Calculated properties

Compound	Case	Functional	Remark	E$_{th}$ (thermochemical, 0 K) [eV]
gas-phase dissociative ionization e⁻ + InMe2(NHMe) → InMe2 + NHMe⁺ (rearranged) + 2 e⁻	-	r2SCAN-D4//ωB97X-D3(BJ)	not checked against measurements	8.87
dissociative (e,2e) reaction of gas-phase BCl$_{2}$(OSiH$_{3}$) leading to neutral BCl$_{2}$ and structurally rearranged SiH$_{3}$O⁺	-	PBE0-D3(BJ)//ωB97X-D3(BJ)	not checked against measurements	12.48
gas-phase DEA reaction e⁻ + BaS → Ba + S⁻	-	r2SCAN-D4//ωB97X-D3(BJ)	not checked against measurements	2.86
the gas-phase dissociative electron attachment e⁻ + CF2ClCF2Cl → CF2ClCF2 + Cl⁻	parent molecule: 1,2-dichlorotetrafluoroethane	B2GP-PLYP-D3(BJ)//ωB97X-D3(BJ)	not checked against measurements	-0.06
gas-phase dissociative ionization e⁻ + AlCl(OMe) → Al(OMe)⁺ + Cl + 2 e⁻	-	CCSD(T)//ωB97X-D3(BJ)	not checked against measurements	11.67
gas-phase dissociative ionization e⁻ + AlH2(OMe) → AlH2⁺ + OCH3 + 2 e⁻	-	r2SCAN-D4//ωB97X-D3(BJ)	not checked against measurements	11.93
gas-phase dissociative electron attachment e⁻ + WCl5(NHMe2) → WCl5⁻ + HNMe2	-	B2GP-PLYP-D3(BJ)//ωB97X-D3(BJ)	not checked against measurements	-1.82
gas-phase dissociative ionization e⁻ + IrMeCl3 → IrMeCl2 + Cl⁺ + 2 e⁻	-	ωB97M-V//ωB97X-D3(BJ)	not checked against measurements	15.32
gas-phase dissociative electron attachment e⁻ + SiH3Et → SiH3 + C2H5⁻	-	ωB97M-V//ωB97X-D3(BJ)	not checked against measurements	3.87
dissociative electron ionisation of isolated Hf(SH)$_{4}$ (products: Hf(SH)$_{3}$, SH⁺, 2 e⁻)	-	B2GP-PLYP-D3(BJ)//ωB97X-D3(BJ)	not checked against measurements	14.51
gas-phase dissociative electron attachment e⁻ + RhCp(CO)(PMe3) → Rh(CO)(PMe3) + Cp⁻	-	B2GP-PLYP-D3(BJ)//ωB97X-D3(BJ)	not checked against measurements	2.25
gas-phase EI fragmentation BF(NH$_{2}$)$_{2}$ + e⁻ → [B(NH$_{2}$)$_{2}$]⁺ + F + 2e⁻	-	CCSD(T)//ωB97X-D3(BJ)	not checked against measurements	13.05
gas-phase ion-pair formation e⁻ + isoprene → CH2CHC(CH2)2⁺ (rearranged) + H⁻ + e⁻	parent molecule: 2-methyl-1,3-butadiene	r2SCAN-D4//ωB97X-D3(BJ)	not checked against measurements	10.91
gas-phase ion-pair formation e⁻ + GeH3(NEtMe) → GeH2(NEtMe)⁺ + H⁻ + e⁻	-	r2SCAN-D4//ωB97X-D3(BJ)	not checked against measurements	8.96
gas-phase dissociative electron attachment e⁻ + iPrCpH → C7H9 (SMILES C[CH]C1=CC=CC1) + CH3⁻	parent molecule: 1-isopropylcyclopentadiene	r2SCAN-D4//ωB97X-D3(BJ)	not checked against measurements	2.51
electron-induced dipolar dissociation of gaseous SeO$_{2}$(OH) into O⁻ and SeO(OH)⁺	-	CCSD(T)//ωB97X-D3(BJ)	not checked against measurements	10.09
gas-phase dissociative electron attachment e⁻ + Hf(iPr)(OMe)3 → Hf(OMe)3 + iPr⁻	-	B2GP-PLYP-D3(BJ)//ωB97X-D3(BJ)	not checked against measurements	3.32
gas-phase dissociative electron attachment e⁻ + SiF3(NMe2) → SiF3 + NMe2⁻	-	B2GP-PLYP-D3(BJ)//ωB97X-D3(BJ)	not checked against measurements	4.04
gas-phase EI fragmentation MoOCl$_{4}$ + e⁻ → [MoCl$_{4}$]⁺ + O + 2e⁻	-	PBE0-D3(BJ)//ωB97X-D3(BJ)	not checked against measurements	13.25
gas-phase ion-pair formation e⁻ + BMe3(NMe3) → BMe2(NMe3)⁺ + CH3⁻ + e⁻	-	PBE0-D3(BJ)//ωB97X-D3(BJ)	not checked against measurements	8.21
electron-induced dipolar dissociation of gaseous ZrF$_{3}$Cl into F⁻ and ZrF$_{2}$Cl⁺	-	CCSD(T)//ωB97X-D3(BJ)	not checked against measurements	11.27
the gas-phase ion-pair formation e⁻ + MoCl3(PMe3) → MoCl3⁻ + PMe3⁺ + e⁻	-	B2GP-PLYP-D3(BJ)//ωB97X-D3(BJ)	not checked against measurements; a ground state's spin is unsure	6.90
electron-induced dipolar dissociation of gaseous SiF$_{2}$Br$_{2}$ into F⁻ and SiFBr$_{2}$⁺	-	ωB97M-V//ωB97X-D3(BJ)	not checked against measurements	11.14
gas-phase DEA pathway from Ge(NH$_{2}$)$_{2}$ to the fragment anion NH$_{2}$⁻ and its neutral counterpart Ge(NH$_{2}$)	-	r2SCAN-D4//ωB97X-D3(BJ)	not checked against measurements	2.91
gas-phase dissociative electron attachment e⁻ + RhCp → Rh + Cp⁻	-	ωB97M-V//ωB97X-D3(BJ)	not checked against measurements; a ground state's spin is unsure; an atom's spin-orbit lowering may be too small	1.51
gas-phase ion-pair formation e⁻ + WCl5(NEtMe) → WCl5⁻ + NEtMe⁺ (rearranged) + e⁻	-	PBE0-D3(BJ)//ωB97X-D3(BJ)	not checked against measurements	4.07
gas-phase EI fragmentation GeF(OH) + e⁻ → [Ge(OH)]⁺ + F + 2e⁻	-	PBE0-D3(BJ)//ωB97X-D3(BJ)	not checked against measurements	12.44
gas-phase dissociative ionization e⁻ + CH2FCH=CH2 → C2H3⁺ + CH2F + 2 e⁻	parent molecule: 3-fluoropropene	CCSD(T)//ωB97X-D3(BJ)	-	12.94
gas-phase dissociative ionization e⁻ + SeMe(iPr) → Se(iPr)⁺ + CH3 + 2 e⁻	-	r2SCAN-D4//ωB97X-D3(BJ)	not checked against measurements	10.92
the gas-phase dissociative electron attachment e⁻ + CClI3 → CClI2⁻ + I	-	B2GP-PLYP-D3(BJ)//ωB97X-D3(BJ)	not checked against measurements	-0.60
the gas-phase dissociative ionization e⁻ + InCl(NH2) → InCl + NH2⁺ + 2 e⁻	-	r2SCAN-D4//ωB97X-D3(BJ)	not checked against measurements	12.05
gas-phase EI fragmentation InCl$_{2}$I + e⁻ → [InClI]⁺ + Cl + 2e⁻	-	B2GP-PLYP-D3(BJ)//ωB97X-D3(BJ)	not checked against measurements	11.25